DFT results

With r2SCAN, we obtain for C on Si's site next to N on O's site in α-quartz SiO2 in P3221 (charge -1, C1 symmetry, local vibrational mode: the 2nd highest of 4, in a phonon gap) (remark: its lab check passed, but had no case like this; the structure may be metastable in r2SCAN) a harmonic wavenumber of 1003 cm-1, a harmonic wavenumber (¹⁵N in place of ¹⁴N at the defect's N) of 998 cm-1, a harmonic wavenumber (¹³C in place of ¹²C at the defect's C) of 989 cm-1 and a harmonic wavenumber (³⁰Si in place of ²⁸Si at a Si 1.63 Å from the defect's N) of 997 cm-1.
With r²SCAN+rVV10//rev-vdW-DF2, we obtain for PF3* → PF2* + F* on Al/Ir-terminated IrAl(110) (remark: the same calculation in rev-vdW-DF2 missed its lab check; no saddle, as the path falls straight to the products) an energy of the proposed path's top above the adsorbed reactant of 0.40 eV and an energy of the proposed path's top relative to the gas-phase reactant of -2.06 eV.
Calculations on an adlayer of MeCp on Hf/N-terminated HfN(100) (supercell area of 1.54 nm²) with rev-vdW-DF2 (remark: not checked against measurements) yield a mean formation energy per adsorbate (0.6 per nm², against CH4(g) and H2(g)) of 4.51 eV, a mean formation energy per adsorbate (1.3 per nm², against CH4(g) and H2(g)) of 4.57 eV, a mean formation energy per adsorbate (1.9 per nm², against CH4(g) and H2(g)) of 4.55 eV, a mean formation energy per adsorbate (2.6 per nm², against CH4(g) and H2(g)) of 4.59 eV and a mean formation energy per adsorbate (3.2 per nm², against CH4(g) and H2(g)) of 4.96 eV.
With LAK on r²SCAN geometries, we obtain for an O atom (bonded to 1 Ga and 2 Zn; 3.59 Å from the defect) at interstitial H (charge +1; as a hydroxyl; nearest metals Zn at 2.4 Å, Ga at 2.6 Å, Ga at 2.6 Å, Zn at 2.8 Å and Zn at 2.8 Å) in non-crystalline Ga-Zn oxide of metal composition Ga:Zn = 5:1 (remark: such values missed their lab check; a learned potential made the glass) a quadrupole coupling C_Q of ¹⁷O of 5.97 MHz.